First-principles data

TmPdGa (Pnma) was studied in DFT (r2SCAN), where its real part of the dielectric constant at a wavelength of 633 nm equals -6.3 and its imaginary part of the dielectric constant at a wavelength of 633 nm equals 15.
ScPt6Cu (P4/mmm) was studied in DFT (r2SCAN), where its CIELAB lightness equals 82, its colour parameter a* equals -5, its CIELAB b* (+ yellow, − blue) equals -3 and its CIELAB chroma C* equals 6.
MgNbFe4 (F-43m) was studied in DFT (r2SCAN), where its electronic density of states at the Fermi level N(E_F) equals 0.33 per eV per atom.
Within DFT (r2SCAN), TiPtCuIn (F-43m) is found to have an electronic density of states at the Fermi level N(E_F) of 0.40 per eV per atom.
Within DFT (r2SCAN), Fr2AgInF6 (Fm-3m) is found to have a V_zz(Fr) of 0.00 ×10²¹ V/m², a V_zz(Ag) of 0.00 ×10²¹ V/m², a V_zz(In) of 0.00 ×10²¹ V/m², a V_zz(F) of 9.46 ×10²¹ V/m² and a η_Q(F) of 0.00.
Within r²SCAN shifted to the HSE06 gap, BiAuF6 (P41212) is found to have a refractive index perpendicular to the c axis at 589 nm of 1.75 and an index of refraction along c at a wavelength of 589 nm of 1.86.
Within r²SCAN+rVV10, CuSe2Br (P21/c) is found to have a conduction-band effective mass along b of 0.70 m0, a m_e* (16° from [101]) of 0.98 m0 and a m_e* (10° from [10−1]) of 3.7 m0.
Within DFT (r2SCAN), PtCu5 (Cmmm) is found to have an electronic density of states N(E_F) with SO coupling of 0.29 per eV per atom and a binding energy per atom relative to free atoms (SOC included) of 4.20 eV/atom.
Within hybrid DFT (HSE06), CsNpF5 (C2/c) is found to have a calculated min. direct gap of 4.11 eV.
Within r²SCAN+rVV10, Tl5Hg2I4Br5 (I4/mcm) is found to have a NN Hg–I separation of 2.75 angstrom, a NN Hg–Br separation of 2.76 angstrom, a NN Tl–Br separation of 3.25 angstrom and a NN Tl–I separation of 3.60 angstrom.
Within DFT (r2SCAN), Hf5Zr (P-62m) is found to have a ρ × λ (worst axis) of 17.4 ×10⁻¹⁶ Ω m².
GdYO3 (Pnma) was studied in DFT (r2SCAN), where its V_zz(Y) equals -13.0 ×10²¹ V/m², its η_Q(Y) equals 0.81, its V_zz(Gd) equals 20.8 ×10²¹ V/m², its η_Q(Gd) equals 0.60, its modulus of the gadolinium nuclear quadrupole coupling e²Qq/h equals 639 MHz and its max. NQR freq. (Gd) equals 338 MHz.
Within DFT (r2SCAN), Ca5MoN5 (Pbcm) is found to have a B_0 of 91 GPa.
Within r²SCAN+rVV10, Ba5BiAs2 (I4/mcm) is found to have an electronic density of states at the Fermi level N(E_F) of 0.048 per eV per atom.
Within DFT (r2SCAN), RbScTi2O6 (C2/c) is found to have a conduction-band effective mass along b of 2.1 m0, an effective mass of conduction electrons along a direction inclined 9° to the reciprocal lattice vector a* of 2.2 m0 and an effective electron mass at 9° to the c direction of 3.4 m0.
Within hybrid DFT (HSE06), Te2Se (R3m) is found to have a calculated energy band gap of 0.76 eV.
Within r²SCAN+U, Nb3W(PO4)6 (R3) is found to have an electron eff. mass (ab plane) of 6.3 m0 and an electron effective mass along [001] of 6.4 m0.
Ba2Pd4AgSn3 (P-4m2) was studied in DFT (r2SCAN), where its unscreened free-carrier plasma energy ħω_p equals 4.21 eV, its lowest principal unscreened plasma frequency equals 2.85 eV, its lowest plasmon energy equals 10.82 eV, its plasmonic figure of merit −ε′/ε″ at 633 nm equals 0.74, its solar-weighted absorptance of an optically thick sample equals 39 % and its T_lum (film thickness 10 nm) equals 45 %.
Within r²SCAN+U, CsCeSn2Cl8 (P-1) is found to have an E_above_hull of 64 meV per atom and a ρ of 3.19 g/cm3.
Ba4InReO8 (Cmmm) was studied in DFT (r2SCAN), where its conduction-band effective mass along b equals 5.3 m0, its electron effective mass along [001] equals 8.2 m0 and its effective electron mass in the a direction equals 8.8 m0.
Cs6ZnFeO5 (Cm) was studied in r²SCAN+U+rVV10 shifted to the HSE06 gap, where its static index of refraction (electronic only) equals 1.90, its optical permittivity ε_opt equals 3.62, its real part of the complex refractive index at 589 nm equals 1.98, its long-wavelength Δn equals 0.018, its double refraction for 589 nm light equals 0.024 and its threshold energy for direct absorption of 1 per micrometer equals 2.83 eV.
Ca3CoIrO6 (C2/c) was studied in r²SCAN+U, where its conduction-band density-of-states effective mass equals 21 m0, its N_c at 300 K equals 2.4e+21 cm^-3, its energy distance to the next-lowest conduction band with the same spin orientation equals 0.00 eV, its m_h* equals 8.6 m0, its DOS effective mass m*_DOS (holes) equals 7.1 m0 and its valence band effective density of states N_v at 300 K equals 4.7e+20 cm^-3.
Within DFT (r2SCAN), LiLaTl2 (Fm-3m) is found to have a La 5d partial density of states at the Fermi level per eV per La atom of 0.42, a La 4f partial density of states at the Fermi level per eV per La atom of 0.17, a Tl 6s partial density of states at the Fermi level per eV per Tl atom of 0.064 and a Tl 6p partial density of states at the Fermi level per eV per Tl atom of 0.35.
YZrCo4 (F-43m) was studied in DFT (r2SCAN), where its Y 4d partial density of states at the Fermi level per eV per Y atom equals 0.38, its Zr 4d partial density of states at the Fermi level per eV per Zr atom equals 0.46 and its Co 3d partial density of states at the Fermi level per eV per Co atom equals 0.60.
Ca3Ir4Ga4 (I-43m) was studied in DFT (r2SCAN) (remark: metallic, and in good metals electrons carry most of the heat), where its K/μ equals 2.72, its v_l equals 4.49 km/s, its transverse acoustic velocity equals 2.23 km/s, its average sound velocity equals 2.50 km/s, its Debye temperature equals 274 K and its glass limit of κ_lat equals 0.67 W/m-K.
Within DFT (r2SCAN), La2Pt3CuZn4 (P-4m2) is found to have a V_zz(La) of 3.66 ×10²¹ V/m², a η_Q(La) of 0.84, a modulus of the lanthanum nuclear quadrupole coupling e²Qq/h of 18.2 MHz, a max. NQR freq. (La) of 3.61 MHz, a V_zz(Cu) of 2.98 ×10²¹ V/m² and a η_Q(Cu) of 0.00.
Within DFT (r2SCAN), Na2MnVSe4 (P2/m) is found to have a formation energy of -1.09 eV/atom.
Within r²SCAN+U, BaNpHfO6 (P-31c) is found to have a Np magnetic moment of 1.06 Bohr magnetons and an O magnetic moment of -0.05 Bohr magnetons.
Within r²SCAN+rVV10 shifted to the HSE06 gap, Y2AtBr2 (C2/m) is found to have a calculated offset of the absorption onset above the band gap of 0.22 eV, a threshold energy for direct absorption of 10 per micrometer of 1.36 eV, an optical absorption coefficient for vertical transitions at a wavelength of 589 nm of 34 per μm and a theoretical maximum power conversion efficiency of a 0.5 μm thick solar cell from direct absorption of 25.4 %.
Y6SnS4 (Cmcm) was studied in DFT (r2SCAN), where its electronic density of states at the Fermi level N(E_F) equals 0.41 per eV per atom.
Within r²SCAN+U, CuMg2WO6 (P1) is found to have a formation energy of -2.25 eV/atom.
Within DFT (r2SCAN), YPt2AlSi (P4/nmm) is found to have a Si 3p orbital occupancy per atom of 2.9 and a silicon 3p band centre (filled states only, Fermi level at zero) of -4.34 eV.